Simulation summary

## Sn2Ag2Ba3 [C2/m]
GGA-PBEsol results
remark: without LO-TO splitting
top zone-centre optical mode: 141 cm-1

## MnAl [P4/mmm]
LDA results
N(E) within ~0.4 eV of E_F: 0.643 states/eV per atom
spin polarization P close to the Fermi level: -37.06 %
maximum local spin moment: 2.248 μ_B
observed: MnAl (τ, P4/mmm): ordered moment 1.94 μB (for Mn)

## SnGe4Si [Cm], neutral Ge-on-Sn antisite (next to 2 Ge and 2 Si), 36-atom cell
r2SCANh results
remark: doubtful
computed largest energy gap near the Fermi level: 0.614 eV
computed HOMO-LUMO energy gap ΔE_HL: 0.614 eV

## V16SiC4 [C2/m]
r²SCAN results
a-axis length: 10.30 Å
length of lattice vector b: 7.935 Å
length of lattice vector c: 6.645 Å

## ZnBa2O3 [C2/c]
r2SCAN+rVV10 results
E_form: -2.52 eV atom⁻¹

## auricupride (Cu3Au), lutetium at the gold position, 1 in 8
GGA-PBEsol results
N(E) within ~0.4 eV of E_F: 0.312 states/eV per atom

## Sr4PdZn3 [Pmm2], neutral Sr vacancy (next to 4 Pd, 6 Sr and 3 Zn), 32-atom cell, from the pure elements
r²SCAN results
formation enthalpy: 1.77 eV

## CoZr2Si [Pmc2_1], (010) surface plane, 10.6 Å film
r2SCAN+rVV10 results
electron work function: 3.81 eV

## Zr3HfTi2Pd6 [Cmmm]
MS-PBEl results
V/N: 17.5 Å^3/atom

## Hf4ZrSe10 [C2/m], sheet, 1 layer
LDA results
E_vac − E_CBM: 5.28 eV

## Zn2HgCd2Te5 [Cm], neutral vacancy on the zinc sublattice (site 1 of 2), 30-atom cell
r²SCAN results
computed largest energy gap near the Fermi level: 0.803 eV
computed HOMO-LUMO energy gap ΔE_HL: 0.000 eV

## PdPt3Te8 [R-3]
LDA results
computed band gap: 0.00 eV

## VTa2O6 [P-31m], neutral vacancy on the oxygen sublattice, 27-atom cell
WC results
net spin magnetic moment per cell: 9 μ_B
maximum local spin moment: 2.438 μ_B

## SmH2 [Fm-3m]
PBEsol+SOC results
N(E) within ~0.2 eV of E_F: 2.577 states/eV per atom
maximum local spin moment: 5.381 μ_B
maximum on-site orbital magnetic moment (absolute value): 1.745 μ_B

## Sc8C2N2Se3S [C2/m]
r²SCAN results
V/N: 15.6 Å^3/atom

## SnFrBr3 [Pm-3m]
HSE results
E_form: -1.32 eV atom⁻¹

## Heusler InPd2Er, neutral indium on the palladium site, 32-atom cell, from the pure elements
r²SCAN results
remark: doubtful: it includes the strain energy of another functional's geometry
formation enthalpy: 1.47 eV

## In2ZnSc, (001) thin film, about 7 Å thick ({0001} on the underlying hexagonal axes)
GGA-PBEsol results
remark: doubtful
N(E) within ~0.2 eV of E_F: 0.679 states/eV per atom

## In2Cu9Mg [C2/m], neutral vacancy on the copper sublattice (site 1 of 3), 36-atom cell
vdW-DF2 results
N(E) within ~0.4 eV of E_F: 0.354 states/eV per atom

## NiLiK2F6 [Fm-3m], cesium at the potassium position, 1 in 6
HISS results
net spin magnetic moment per cell: 3 μ_B
maximum local spin moment: 0.862 μ_B

## In6GaAlN6As2 [Cm]
vdW-DF-cx results
remark: doubtful: it includes the strain energy of another functional's geometry
E_form: -0.20 eV atom⁻¹

## Sn6InRh4 [I-42m], (001) surface plane, 4.8 Å film
r²SCAN results
specific surface energy: 1.09 J/m2

## CuSn2S4 [Fd-3m], neutral S-on-Cu antisite, 28-atom cell
GGA-PBEsol results
N(E) within ~0.4 eV of E_F: 0.358 states/eV per atom

## AgMgBaGe2 [I-4m2], (100) surface plane, 4.5 Å film
PET-OMAD-S (machine-learned potential) results
specific surface energy: 0.78 J/m2